Simulation summary

Formula; Case; Functional; Remark; Result
gas-phase abstraction reaction of Ta(CH3)3Cl2 with SiH3 to give Ta(CH3)3Cl and SiH3Cl; -; transition-state theory with Eckart tunneling on r2SCAN-D4//ωB97X-D3(BJ); "not checked against measurements; part of the path wasn't followed, so the barrier may be higher; overstated, as the saddle lies below the reactants; strong spin-orbit coupling is left out"; "decadic logarithm of the reaction rate constant in cm³ per molecule per second at 100 °C in the high-pressure limit -14.3; decadic logarithm of the reaction rate constant in cm³ per molecule per second at 200 °C in the high-pressure limit -14.1; decadic logarithm of the reaction rate constant in cm³ per molecule per second at 300 °C in the high-pressure limit -13.9; decadic logarithm of the reaction rate constant in cm³ per molecule per second at 400 °C in the high-pressure limit -13.7"
clean Ru(0001); "tricarbonyl(1,3-cyclohexadiene)ruthenium adsorbed on a full inhibitor layer of ethanol (bound by EtOH → C2H5O* + ½ H2; 5.7 per nm²), less one molecule per cell,, surface cell area 1.57 nm²"; rev-vdW-DF2//r2SCAN+rVV10; "not checked against measurements; it binds more strongly between the inhibitors"; molecular adsorption energy, E(surface + molecule) − E(surface) − E(molecule) -0.60 eV